{"formula": "Ti6Cd2Cu", "sg": "Fmmm", "xc": "r²SCAN+SOC", "remark": "doubtful: the cell and its end members may not have kept one structure", "energy relative to the composition-weighted average of Ti2Cd and Ti2Cu in their I4/mmm forms [meV/atom]": 46.78}